According to GFN1-xTB (tight binding), NbWMo$_2$S$_8$ (space group P$\bar{6}$m2) (P = 0.5 GPa) has a density of states within about 0.4 eV of the Fermi energy of 0.250 states/eV per atom.
At the DFT-PBEsol level, TaWTi$_6$C$_8$ (space group P2/m) shows a density of states within about 0.4 eV of the Fermi energy of 0.264 states/eV per atom.
According to DFT-PBEsol, In$_4$B$_2$NSb$_5$ (space group P3m1) has a density of states within about 0.4 eV of the Fermi energy of 0.366 states/eV per atom.
At the WC level, CaMgCo$_2$Al$_8$ (space group Cmmm) shows a density of states within about 0.4 eV of the Fermi energy of 0.294 states/eV per atom.
According to DFT (LDA), CsCr$_2$O$_6$ (space group Fd$\bar{3}$m) (at the lattice parameters of CsMo$_2$O$_6$) has a density of states within about 0.4 eV of the Fermi energy of 0.500 states/eV per atom, a spin polarisation near the Fermi level of 52.32 % and a maximum atom-resolved spin moment of 0.467 Bohr magnetons.
According to rev-vdW-DF2, W$_5$GeSi$_9$ (space group Fmm2) (remark: doubtful: the average over energy may be far from the value at the Fermi level itself, and can even change the other way) has a density of states within about 0.4 eV of the Fermi energy of 0.156 states/eV per atom.
According to DFT-PBE, HfTaTi$_2$O$_8$ (space group Cmmm) (remark: doubtful) has a density of states within about 0.4 eV of the Fermi energy of 0.332 states/eV per atom and a spin polarisation near the Fermi level of 64.56 %.
At the DFT-r2SCAN level, GaAlBSb$_3$ (space group Cm) shows a density of states within about 0.4 eV of the Fermi energy of 0.283 states/eV per atom.
According to GFN1-xTB (tight binding), ReMo3S5Se3 (space group Cm) (biaxial ε_∥ = +2.4%, (100) plane) has a density of states within about 0.4 eV of the Fermi energy of 0.254 states/eV per atom.
According to DFT-PBE, Hf3CN2 (space group Fmmm) has a density of states within about 0.4 eV of the Fermi energy of 0.224 states/eV per atom.
According to optB88-vdW, Sn$_4$Se$_5$Te$_3$ (space group Cm) (at the lattice parameters of W$_4$Se$_5$Te$_3$) has a density of states within about 0.4 eV of the Fermi energy of 0.562 states/eV per atom.
According to DFT-PBEsol, Zr$_3$VN$_4$ (space group Pm$\bar{3}$m) (-0.5% isotropic strain within the (001) plane) has a density of states within about 0.4 eV of the Fermi energy of 0.304 states/eV per atom and a maximum atom-resolved spin moment of 1.805 Bohr magnetons.
At the DFT-PBE level, FeYAsS (space group P4/nmm) (spins ferromagnetic) shows a density of states within about 0.4 eV of the Fermi energy of 0.598 states/eV per atom, a spin polarisation near the Fermi level of -53.13 % and a maximum atom-resolved spin moment of 1.869 Bohr magnetons.
At the DFT (LDA) level, ZrNb$_7$N$_8$ (space group C2/m) (+2% isotropic strain within the (010) plane) shows a density of states within about 0.4 eV of the Fermi energy of 0.390 states/eV per atom.
According to DFT-PBE, Pd$_2$Ag$_7$Cu$_3$Sn$_4$ (space group Pm) ([001] axis strained uniaxially by -1.2%) has a density of states within about 0.4 eV of the Fermi energy of 0.311 states/eV per atom.
At the DFT-r2SCAN level, Hf$_6$CN$_5$ (space group P$\bar{3}$m1) ([1$\bar{1}$00] axis strained uniaxially by -0.5%) shows a density of states within about 0.4 eV of the Fermi energy of 0.263 states/eV per atom, a total energy per atom referenced to zero strain of 0.386 meV atom⁻¹ and a uniaxial stress (+ tensile, − compressive) of -2.018 GPa.
According to LDA (VWN), YOs$_3$AlSi (space group P6$_3$/mmc) has a density of states within about 0.4 eV of the Fermi energy of 0.946 states/eV per atom.
According to DFT-PBE, ZrPtSi$_2$ (space group Pmma) has a density of states within about 0.4 eV of the Fermi energy of 0.511 states/eV per atom.
According to DFT-PBEsol, spinel CoNi$_2$S$_4$ (space group Fd$\bar{3}$m) ((001) in-plane biaxial strain of +2.4%, no out-of-plane cell relaxation) has a density of states within about 0.4 eV of the Fermi energy of 0.563 states/eV per atom, a total energy per atom referenced to zero strain of 16.14 meV atom⁻¹ and a mean in-plane stress (negative in compression) of 7.065 GPa.
According to rSCAN, CrFePtNi (space group Pmm2) has a density of states within about 0.4 eV of the Fermi energy of 0.782 states/eV per atom and a maximum atom-resolved spin moment of 3.125 Bohr magnetons.
At the RPBE level, Hf$_4$Nb$_2$CN$_5$ (space group P$\bar{3}$m1) shows a density of states within about 0.4 eV of the Fermi energy of 0.242 states/eV per atom.
According to DFT-PBE, Pt$_8$GeSi$_7$ (space group Cm) (+0.5% isotropic strain within the (010) plane) has a density of states within about 0.4 eV of the Fermi energy of 0.265 states/eV per atom, a total energy per atom referenced to zero strain of 0.578 meV atom⁻¹ and a mean in-plane stress (negative in compression) of 1.157 GPa.
At the DFT (LDA) level, PtRu6CuAl8 (space group Pmmm) shows a density of states within about 0.4 eV of the Fermi energy of 0.500 states/eV per atom.
At the DFT-r2SCAN level, Co$_3$Ni$_2$Cu$_3$Al$_8$ (space group Pmm2) shows a density of states within about 0.4 eV of the Fermi energy of 0.310 states/eV per atom, a spin polarisation near the Fermi level of 6.32 % and a maximum atom-resolved spin moment of 0.732 Bohr magnetons.